- bilayer of WSiGeN4 (N-Ge-N-W-N-Si-N from the bottom) on MoSi2N4 in AbBcBbA CbBaBbC stacking, stacking sequence read from the bottom up, capital letters denote anions, lattice-matched by strain: r2SCAN+rVV10 (remark: not checked against measurements) total energy minus that of the AbBcBbA BaAcAaB stacking 39.09 meV per unit cell, perpendicular distance between facing atomic planes of neighbouring layers 3.031 Å, potential step (top vacuum minus bottom vacuum) 536.8 mV, rigid-layer shear mode frequency 10.2 cm⁻¹, interlayer breathing frequency ωLB in the rigid-layer model 28.9 cm⁻¹, interlayer electron transfer (bottom to top) 0.54 ×10¹² cm⁻²
- a shorted capacitor of polar (Pca21) Hf0.5Zr0.5O2 (111) between Ru(0001) electrodes, 6 cation planes thick, ordered alloy, hcp Ru strained to fit the film, abrupt single-domain model, polarization counted from cubic fluorite, with Ta in place of the metal of the electrode's first plane at its top interface, polarized away from the top interface: r2SCAN+rVV10 (remark: not checked against measurements; an electrode reconstructed) out-of-plane zero-field polarization of the structure at the film center, relative to cubic fluorite 40.7 μC cm⁻², electric displacement field at the center of the film 43.1 μC cm⁻², out-of-plane strain at the film center relative to bulk with the same in-plane lattice parameters -0.1 %
- a-In–Ga–Zn–O with cation ratio In:Ga:Zn = 3:2:1, Zn atom (bonded to 4 O at 1.94 to 2.04 Å), quenched sample no. 6, free of defects: HSE06 on r2SCAN geometries (remark: such values missed their lab check; a learned potential made the glass) C_Q(⁶⁷Zn) -9.7 MHz
- (001)-oriented polar orthorhombic ZrO₂ (space group Pca2_1) between short-circuited titanium-terminated TiN(111) electrodes, 8 cation planes thick, rock-salt TiN strained to fit the film, abrupt single-domain model, polarization counted from cubic fluorite, with 1/2 O removed and 1/2 N added for each outermost cation at its top interface, polarized toward the top interface: spin-polarized r2SCAN+rVV10 on geometries relaxed without spin (remark: not checked against measurements; includes any change in the interface's reconstruction) energy change from the stoichiometric interface (relative to O2 and N2 at 0 K, uncorrected) 1.72 eV per O replaced
- wurtzite GaN, (Nᵢ + Al_Ga) complex, C3v-symmetric defect, net charge +3: PBEsol at r2SCAN's lattice bond length r(N–N) in the defect center (72-site supercell, one k point) 1.136 Å, average Al–N bond length (4 bonds of the defect Al, 72-site supercell, single k-point) 1.876 Å
- Si-N bond-breaking reaction in wet etching of silicon nitride by aqueous F⁻ (cluster model SiF₃-NHSiF₃), 3 additional explicit H₂O, etchant at 1 mol L⁻¹, associative reaction path: r2SCAN-D4/SMD//B3LYP-D4 (remark: this method missed its lab check; the change with temperature is unreliable; ωB97M-V's Si-N barriers are far below those from measured etch rates) common logarithm of the transition-state theory (TST) rate per bond per second in 1 molar etchant at 80 °C 6.3
- amorphous Al3V, melt-quenched, begun with parallel moments: r2SCAN on PBEsol geometries (remark: some moments ended antiparallel, which may not be the lowest order; this functional tends to overestimate metals' moments; a learned potential made the glass) average atomic moment magnitude 0.17 μ_B, maximum on-site moment magnitude 1.72 μ_B
- amorphous In-Ga-Zn oxide (In:Ga:Zn = 2:1:1), Ga atom (with a share of the trapped electrons; neighbours O at 1.99, 2.05, 2.06 and 2.18 Å; nearest metal Ga at 2.64 Å; 1.58 Å from the defect) at an O vacancy with one H 2.1 Å away (charge -1; as H on metal; the missing O was bonded to 2 Ga and 1 Zn; the metals nearest to the vacant site are Ga at 1.6 Å, Zn at 1.9 Å, Ga at 1.9 Å, Ga at 2.7 Å and Zn at 3.4 Å): r2SCAN ΔSCF (remark: not checked against measurements; a learned potential made the glass; it may ionize in a larger cell; metals trap two of the electrons, and in HSE06 such forms are almost never as stable as charge +1; without the cell's charged background, about 0.2 eV higher per unit of positive charge) Ga 2p binding energy relative to the average for gallium in the defect-free film -0.23 eV
- V_O with NH added, near the amorphous Al₂O₃/amorphous SiO₂ interface, at a depth of 1.2 Å in amorphous Al₂O₃ from interface 1: HSE06 hybrid DFT (remark: one site in one model; the passivant doesn't stay bonded at the defect) total spin magnetization in charge state +3 1 μ_B, largest Hirshfeld atomic magnetic moment, on N, in charge state +3 0.62 μ_B
- gaseous Hf(OMe)4(SMe2), name: (dimethyl sulfide)tetramethoxohafnium: G0W0@ωB97X-D3(BJ)//ωB97X-D3(BJ) (remark: not checked against measurements) BE of occupied level 19 (levels counted from the highest, degeneracies grouped) 23.1 eV, BE of occupied level 20 (levels counted from the highest, degeneracies grouped) 25.8 eV, BE of occupied level 21 (levels counted from the highest, degeneracies grouped) 29.5 eV
- alpha-quartz SiO₂, Tc_Si, charge +1, spin 1, about C2 symmetry, nucleus: O with 2 Si at 1.60 to 1.62 Å, 3.53 Å from the atom with the most spin, mean of 2 alike: PBEsol on HSE06 geometries ¹⁷O Fermi contact term -0.92 MHz, ¹⁷O dipolar hyperfine coupling T (A∥ = a_iso + 2T) -0.36 MHz, ¹⁷O quadrupolar coupling constant CQ -5.02 MHz, atomic spin population (Voronoi partitioning) 0.003 electrons
- aqueous [Ce(C6H6O7)(H2O)5]²⁺, square antiprismatic, singlet, ligand bound by 1 alcohol O and 2 carboxyl O, protonated at carboxyl O ×2; ligand, in any protonation state: citrate: B3LYP-D4/C-PCM with no outer waters d(Ce–O, ligand alcohol) 2.084 Å, minimum Ce–O_carboxyl bond distance 2.294 Å, largest distance from Ce to a coordinated carboxyl O atom 2.552 Å, shortest Ce–OH2 bond length 2.471 Å, largest Ce–Ow bond distance 2.519 Å
- diamond (C), (Cᵢ + Sn_C) complex, ground-state configuration in each charge state: r2SCAN meta-GGA (remark: depends on the cell's size; the spin is unsure) relaxation volume of the defect with charge 0 27.4 Å^3, lowest (most negative or least positive) strain derivative of the formation energy among defect orientations, (001) biaxial tension, q = 0 -1573 meV/%, (dE_f/dε_∥)_max over orientations, (001) biaxial strain, tension positive, q = 0 -988 meV/%, rate of change of the formation energy with uniaxial-stress tensile strain along [110], q = 0, lowest value over orientations -852 meV/%, strain sensitivity of the defect formation energy under [110] uniaxial tensile stress, signed maximum over orientations (q = 0) -453 meV/%
- amorphous In-Ga-O with In:Ga = 3:1, In atom (bonded to 5 O; 2.66 Å from the defect) at an O vacancy holding two H (charge +2; as one H on metal and a hydroxyl; the missing O was bonded to 3 In and 1 Ga; nearest metals In at 2.1 Å, Ga at 2.2 Å, In at 2.2 Å, In at 2.5 Å and In at 3.4 Å): HSE06 on r2SCAN geometries (remark: such values missed their lab check, which had only other elements; a learned potential made the glass) nuclear quadrupole interaction constant C_Q(¹¹⁵In) 300 MHz
- α-Ge, (P_Ge + Bi_Ge) complex, at the measured lattice, charge +1, spin 1/2, about Cs symmetry, nucleus: Bi with 3 Ge at 2.70 Å and 1 P at 2.76 Å, part of the defect, 2.76 Å from the atom with the most spin: HSE06 hybrid DFT (remark: this charge is never the stable one) atomic spin population (Voronoi partitioning) 0.126 electrons, l = 0 projected spin population in the atom's PAW sphere 0.063 electrons, spin-up minus spin-down p occupation in the atom's PAW sphere 0.031 electrons, atomic d spin population ρd (PAW sphere) 0.003 electrons
- individual Cl atom on the (100) surface of Mo: transition-state theory on PBEsol (remark: the same calculation in r2SCAN+rVV10 missed its lab check on barriers) surface-diffusion hop rate per path, second-lowest-barrier direction, 25 °C 3.1e+09 s⁻¹, surface-diffusion hop rate per path, second-lowest-barrier direction, 100 °C 1.2e+10 s⁻¹, surface-diffusion hop rate per path, second-lowest-barrier direction, 250 °C 5.9e+10 s⁻¹, surface-diffusion hop rate per path, second-lowest-barrier direction, 400 °C 1.4e+11 s⁻¹